crystal  space group  method  remark  LO phonon frequency at Γ [cm-1]  measured
rock-salt silver fluoride  -  LDA  the same as its TO mode, since it is a metal in this method  211  zone-centre LO phonon 9.6 THz (NaCl structure)
Ca(OH)2  P-3m1  HSE06  the highest of several in any direction  3884  -
silver tungstate (Ag2WO4)  #34  revPBE  the highest of several in any direction  858  -
zincochromite (zinc chromite)  -  r2SCAN+rVV10  the highest of several; with HSE06's ε∞  723  -
potassium sulfate (K2SO4)  #62  PBE  the highest of several in any direction  1139  -
manganese titanate-I  -  PBE+U  the highest of several in any direction  718  -
rutile zinc fluoride  -  r2SCANh  the highest of several in any direction  513  -
monoclinic gallium telluride  -  PBE  the highest of several in any direction  261  -
potassium triniobate (KNb3O8)  #63  r2SCAN  the highest of several in any direction  1002  -
B20 iron monosilicide  -  r2SCAN+D4  the highest of several; with PBEsol+U's ε∞  516  -
rock-salt TiN  Fm-3m  OFR2  the same as its TO mode, since it is a metal in this method  532  -
α-molybdenum trioxide  -  r2SCANh  the highest of several in any direction  1089  -